Calculated properties

We ran r²SCAN+rVV10 on Cu2GaAlO4 (No. 164) and found that its K0 is 186 GPa.
We ran r²SCAN+U on Ba2Ru7O18 (No. 2) and found that its max. atomic moment is 1.42 μB, its magnetization is 0.00 T and its energy by which FM order is favored over the best competing order is -128 meV per magnetic atom.
We ran r²SCAN+rVV10 on La2Sc2Ge2O (I4/mmm) and found that its modulus of rigidity is 56 GPa and its tensile modulus is 138 GPa.
When RbNa2CrO4 (I-42m) is calculated with r²SCAN+U, the mass density is 3.31 g/cm^3 and the energy above the lowest-energy combination of other phases is 6 meV per atom.
We ran r²SCAN+D4 on the (20-1) Zr2TaTe6 surface (No. 12) and found that its work function is 4.77 eV.
When Sr2CaTeO6 (No. 14) is calculated with r²SCAN+U, scaled to measurement, the r2SCAN+U-derived photon energy of Mn(II) emission is 2.26 eV.
When CdVO3Cl (No. 62) is calculated with r²SCAN+rVV10, the electron density-of-states effective mass is 15.27 m_e, the valence-band DOS effective mass is 11.75 m_e, the minimum interband spacing to the next-higher band over near-edge electron states is 0.00 eV, the minimum directional electron effective mass is 3.94 m_e, the magnitude of the exchange splitting of the conduction band edge is 0.00 eV and the energy separation to the next conduction band at the CBM is 0.00 eV.
We ran HSE06 on CoSi31B16P16 (No. 5) and found that its theoretical band gap is 0.46 eV.
When Mn3Ru (No. 63) is calculated with r2SCAN, the formation energy of the most stable exchange antisite pair is 0.56 eV.
We ran r2SCAN on TbAl3(BO3)4 (No. 155) and found that its formation energy is -3.09 eV per atom.
We ran HSE06 on CdCo16Ge7O32 (No. 8) and found that its atomic volume is 10.5 Å³/atom.
We ran r2SCAN on Zr3GaC2 (No. 194) and found that its atomic volume is 15.7 Å³/atom.
When the (10-1) Zn12SnGe5O24 surface (No. 1) is calculated with r2SCAN, the specific surface energy is 1.04 J/m².
When La4TcSi5O18 (No. 1) is calculated with r2SCAN, the max. atomic moment is 0.49 μB and the magnetization is 0.03 T.
When Sr5Ga3 (No. 140) is calculated with r2SCAN, the formation energy is -0.38 eV per atom.
When AgSn2As3 (No. 9) is calculated with r²SCAN+rVV10, the net magnetic moment μ is 0.00 μB/atom.
When the (001) Zr2Co3Ge4 surface (No. 64) is calculated with r2SCAN, the work function is 4.20 eV.
When GaOF (Pmn21) is calculated with G0W0@r²SCAN, the theoretical Eg,dir − Eg (G0W0, no excitonic effects) is 0.00 eV.
When BaSr4Au2O8 (No. 139) is calculated with r2SCAN, the mass density is 7.16 g/cm^3, the energy above the lowest-energy combination of other phases is -7 meV per atom and the E_coh per atom is 4.78 eV per atom.
When Er5Pt3 (No. 193) is calculated with r2SCAN, the mass density is 12.97 g/cm^3, the energy above the lowest-energy combination of other phases is 33 meV per atom and the Fermi-level density of states is 0.81 per eV per atom.
In experiments on FePd3 (Cu3Au type (L1_2), Pm-3m), the saturation moment per atom is 0.975 μB. In experiments on FePd3 (Pm-3m), the ordered moment is 3 μB (for Fe, atomically ordered, neutron diffraction). When FePd3 (No. 139) is calculated with r2SCAN, the max. atomic moment is 3.53 μB, the magnetization is 0.85 T, the abs(P(EF)) is 33 % and the energy by which FM order is favored over the best competing order is 123 meV per magnetic atom.
When Ti2GaC MAX phase (P63/mmc) is calculated with PBEsol, the K0 is 152 GPa.
When S at an interstitial site in Zr4CN3 (No. 166) is calculated with r2SCAN (remark: with one N atom pushed out of its site, with the framework broken), the S–host binding energy for a single guest atom is -4.05 eV.
We ran RPBE on the (112) IrIn3 surface (No. 136) and found that its specific surface energy is 0.56 J/m².
We ran the study of a defect (r²SCAN+rVV10, against HSE06's band edges) on H at an interstitial site in Cu2HfTe3 (No. 12) and found that its ΔHf of the defect at EF = E_VBM + Eg/2 in its most favorable growth limit is 1.56 eV.
We ran r2SCAN on Fe8HfSe15 (P1) and found that its max. atomic moment is 3.45 μB, its magnetization is 0.00 T and its energy by which FM order is favored over the best competing order is -193 meV per magnetic atom.
We ran r2SCAN on the (021) YSc2Mg2 surface (No. 63) and found that its specific surface energy is 1.11 J/m².
We ran r2SCAN on YPdAu2 (No. 59) and found that its net magnetic moment μ is 0.00 μB/atom.
When the (010) Sb2OF8 surface (No. 13) is calculated with r²SCAN+rVV10, the specific surface energy is 0.15 J/m².
When Cu16In7VO32 (C2) is calculated with r2SCAN, the atomic volume is 10.2 Å³/atom.
When ZrSnO4 (No. 65) is calculated with GLLB-SC, the theoretical offset of the lowest direct bandgap above the fundamental bandgap with the GLLB-SC functional is 0.00 eV.
When V5C2 (P-1) is calculated with OFR2, the mass density is 5.90 g/cm^3 and the Fermi-level density of states is 0.60 per eV per atom.